Calculated properties

| formula | symmetry | system | method | remark | calculated band gap Eg [eV] | expt. |
|---|---|---|---|---|---|---|
| HfZr5W2Re10 | R3m | - | r2SCAN | - | 0.00 | - |
| SrVO3F | P-62m | - | r2SCAN | - | 3.58 | - |
| HfTi5Cr6Ge6 | P-62m | - | r2SCAN | - | 0.00 | - |
| TiTcO4 | Cmmm | - | HSE06 | - | 1.93 | - |
| Al2V2S5 | R-3m | - | HSE06 | - | 1.47 | - |
| YbCrSb | P4/nmm | - | HSE06 | - | 0.00 | - |
| HfFe3Ag2As4 | P4/nmm | - | r2SCAN+rVV10 | - | 0.00 | - |
| SrNbWTe5 | Pm | - | r2SCAN | - | 0.00 | - |
| CsBiSe3 | P1 | non-spin-polarized | r2SCAN | - | 0.78 | - |
| MgSbTe | R3m | - | r2SCAN+rVV10 | - | 0.00 | - |
| AgCuFe2Te4 | I-4 | - | HSE06 | - | 0.92 | - |
| NdVSbO | P4/nmm | - | HSE06 | 4f levels left out | 0.18 | - |
| La2AlSe5 | Pmc21 | - | r2SCAN+rVV10 | - | 0.00 | - |
| TiAlB4 | Immm | - | r2SCAN | - | 0.00 | - |
| YRhTiO5 | P21/c | - | r2SCAN | - | 1.73 | - |
| CsAuGeS4 | P42/mnm | - | HSE06 | - | 2.58 | - |
| wurtzite CdO | P63mc | - | HSE06 | - | 1.11 | CdO (Fm-3m): optical gap = 2.3 eV |
| BiRuO4 | C2/c | - | HSE06 | - | 1.18 | - |
| Be2Sb2O7 | P-1 | - | r2SCAN | - | 2.03 | - |
| SrMgTe2 | I-42d | - | HSE06 | - | 2.65 | - |
| Ti7Co6Cu2Sb8 | Imm2 | - | r2SCAN | - | 0.76 | - |
| Co2GaF7 | P21212 | - | r2SCAN+U | - | 3.53 | - |
| InRuO4 | Pbcn | - | r2SCAN | - | 0.74 | - |
| La2V5Sb3 | P-3m1 | - | r2SCAN+rVV10 | - | 0.00 | - |